Y3Pd3InAl2 (space group Amm2) / r²SCAN / elastic stiffness constant C44 34.3 GPa / elastic stiffness constant C55 48.4 GPa / elastic stiffness constant C66 50.0 GPa
HfS2Br2 (space group P-1) / r2SCAN+rVV10 / electron occupation of the 5d subshell per hafnium atom 2.7 / electron occupation of the 3p subshell per sulfur atom 4.2 / centre of gravity of the occupied S 3p states with respect to the top of the valence band -3.21 eV / electron occupation of the 4p subshell per bromine atom 5.3 / centre of gravity of the occupied Br 4p states with respect to the top of the valence band -2.71 eV
SrIr₂Al₂ (space group P4/nmm) / r²SCAN / reflectivity at 450 nm 55 % / reflectivity at 550 nm 56 % / reflectivity at 633 nm 56 % / reflectivity at 650 nm 55 %
SrRh₃BAs (space group Cmcm) / r²SCAN / unsigned quadrupole coupling constant (QCC) of B 0.328 MHz / B NQR frequency ν_NQR (highest line) 0.168 MHz / electric field gradient Vzz at As -15.7 ×10²¹ V/m² / asymmetry parameter of the electric field gradient at As 0.05 / unsigned quadrupole coupling constant (QCC) of As 118 MHz / As NQR frequency ν_NQR (highest line) 58.9 MHz